r2SCAN+SOC predicts that GaHfV in #74 has a volume of 16.4 Å^3/atom. MS-B86bl predicts that AlNi2Y in #194 has a volume of 16.6 Å^3/atom.